Computed values

aminobenzene adsorbed on the pristine TaC(100) surface, undissociated, 0.78 molecules/nm² / rev-vdW-DF2 / shortest bond from adsorbate N to surface Ta 2.41 Å